DFT-PBEsol gives the band of the Hf-O stretch of OH bonded to Hf (mixed with the motion of the slab's own bonds; the highest in wavenumber of 3 such; one mode per cell) at the reacting site before the step Hf-O-H* + ZnEt2 → Hf-O-ZnEt* + C2H6 (earlier: HfCl4 binds at O-H and loses Cl as HCl, then H2O replaces the grafted group's Cl with OH, releasing HCl (three times)) on α-cristobalite SiO2(101) with 4.9 single silanols per nm² (1.6 nm² cell) (remark: such values missed their lab check in r2SCAN+rVV10; less sure, as it couples to atoms that were held) a ν̃_harm of 699 cm⁻¹.